Calculated properties

At the r2SCAN level, ordered ZnS₀.₅Se₀.₅ (#156) (+3% biaxial strain in the (11-20) plane) shows a strain component in the direction normal to (112̄0) of -2.167 %.

According to PBE, AuAg2In (P3m1) (-1.2% biaxial strain in the (11-20) plane) has a strain component in the direction normal to (112̄0) of 2.440 %.